Sn substituting for Se (SnSe) in 2H-WSe₂ was studied in hybrid DFT (HSE06), where its lowest stable charge equals -2 e.

dissociative ionization of gaseous ZrF₃(OH) into ZrF₂(OH) + F⁺ + 2 e⁻ by electron impact was studied in r²SCAN-D4//ωB97X-D3(BJ) (remark: not checked against measurements), where its thermochemical threshold energy at 0 K equals 24.22 eV.

Within r²SCAN on HSE06 geometries, B on Si's site next to interstitial H in α-quartz SiO2 (P3221) (charge +1, spin 1/2, about C1 symmetry, nucleus: O with 1 B at 1.48 Å and 1 Si at 1.71 Å, with the most spin) (remark: HSE06, which gave the structure, may spread the hole too far) is found to have a quadrupole coupling eQVzz/h of ¹⁷O of 8.43 MHz and a net spin on the atom (in its Voronoi cell) of 0.503 electrons.

B substituting for Cd (BCd) in greenockite (CdS) was studied in DD-RSH-CAM (remark: this method missed its lab check), where its highest stable charge equals 1 e and its lowest stable charge equals 0.00 e.

the gas-phase dissociative electron attachment e⁻ + SiH3OO → O2 + SiH3⁻ (parent molecule: silylperoxyl radical) was studied in PBE0-D3(BJ)//ωB97X-D3(BJ) (remark: not checked against measurements), where its thermochemical threshold energy at 0 K equals 0.54 eV.

the gas-phase dissociative ionization e⁻ + Mo(NMe2)4 → Mo(NMe2)3⁺ + NMe2 + 2 e⁻ was studied in r²SCAN-D4//ωB97X-D3(BJ) (remark: not checked against measurements; a ground state's spin is unsure), where its thermochemical threshold energy at 0 K equals 8.20 eV.

Within harmonic transition-state theory on RPBE//rev-vdW-DF2, the surface reaction Ir(CH₂CHCH₂)(CO)₃(ads) + H(ads) → Ir(CO)₃(ads) + CH₃CHCH₂(ads) on Si-terminated IrSi(011) (lattice parameters b < a < c) (remark: a much lower path may exist; DFT didn't follow the whole path) is found to have a log10 of the forward rate constant in s⁻¹ (200 °C, per site at unit coverages) of -3.9, a log10 of the forward rate constant in s⁻¹ (300 °C, per site at unit coverages) of -0.9, a log10 of the forward rate constant in s⁻¹ (400 °C, per site at unit coverages) of 1.2 and a log10 of the backward rate constant in s⁻¹ (300 °C, per site at unit coverages) of -9.1.

Within HSE06-D3(BJ)//r²SCAN+rVV10, the etch step (*Si)2(*SiH)Si(OH) + H2O(g) + NH3(g) → (*Si)(*SiH)Si(OH)2 + *SiH + NH3(g) (H2O breaking the Si-Si back bond, with NH3 as the proton's relay) on H-Si(100) surface (2×1, 1 H on each dimer atom) (cell area 1.18 nm²) (remark: not checked against measurements) is found to have a co-adsorption energy of both molecules before reaction (negative if bound) of -1.03 eV, a reaction energy (from the separated reactants to the separated products) of -0.25 eV, a reaction energy (from the separated reactants to the adsorbed products, before desorption) of -0.80 eV and a desorption energy of the gaseous product of 0.55 eV.

the reaction CH3CHCHC* → CH3CCHC* + H* on Co/Si-terminated CoSi(100) was studied in harmonic transition-state theory on r²SCAN+rVV10//rev-vdW-DF2 (remark: the same calculation in rev-vdW-DF2 missed its lab check on barriers; the slab's lower magnetic state isn't used), where its log10 of the forward rate constant in s⁻¹ (200 °C) equals 6.9, its log10 of the forward rate constant in s⁻¹ (300 °C) equals 8.0, its log10 of the forward rate constant in s⁻¹ (400 °C) equals 8.8 and its log10 of the backward rate constant in s⁻¹ (300 °C, per site at unit coverages) equals 8.3.

Within PBE0-D3(BJ)//ωB97X-D3(BJ), the gas-phase ion-pair dissociation e⁻ + BFBr → BF⁺ + Br⁻ + e⁻ (remark: not checked against measurements) is found to have a thermochemical threshold energy at 0 K of 9.99 eV.

A free-standing [110] nanowire (d = 1.25 nm) of NbP (I4₁md) (Nb₁₈P₁₈ per period, 36 atoms in total) was studied in DFT (r2SCAN) (remark: partly reconstructed from the ideal cut; magnetic here, unlike the bulk, perhaps spuriously), where its mean change in bond length on relaxing from the ideal cut equals 1.0 % and its largest distance between nuclei across the wire equals 11.9 Å.

Intact adsorbed EtI on Mo(110)-(2×1)-O (θ = 1/2, 3-fold hollow sites) (surface coverage 0.89 nm⁻²) was studied in r²SCAN on r²SCAN+rVV10 geometries, where its work function with the adsorbate equals 4.09 eV.

Within r²SCAN+rVV10, baddeleyite-type (P21/c) Hf₀.₅Zr₀.₅O₂ with 1.56% of O sites left empty and no charge compensation of the vacancies (polar-phase (001) in-plane lattice, ε_∥ = -2%, this phase in its lowest-energy epitaxial orientation, single quasirandom Hf₁₆Zr₁₆O₆₃ supercell) is found to have a mean Born effective charge of Hf of 5.24 e, a mean Born effective charge of Zr of 5.14 e and a mean Born effective charge of O of -2.64 e.

Within DFT (r2SCAN), B on Ga's site in zinc-blende GaAs (F-43m) (charge 0, Td symmetry) is found to have a mean distance from B to 4 As neighbours (for the defect's B, 64-site cell, one k-point) of 2.178 Å and a net spin moment of 0 μB.

Pt substituting for Zr (PtZr) in monoclinic ZrO₂ (charge 0, atom: O with 1 Pt at 1.98 Å and 2 Zr at 2.08 to 2.12 Å, 2.0 Å from the defect) was studied in DFT (r2SCAN), where its Bader charge of O (ground state) equals -1.10 e and its change in the Bader charge of O (from the perfect crystal) equals 0.20 e.

S trapped at a vacancy in Cu (Fm-3m) was studied in PBEsol on rescaled r²SCAN geometries (remark: not checked against measurements), where its log10 of the vacancies per host atom needed to trap half of the S (100 °C) equals -46.5, its log10 of the vacancies per host atom needed to trap half of the S (400 °C) equals -26.3 and its log10 of the vacancies per host atom needed to trap half of the S (800 °C) equals -16.9.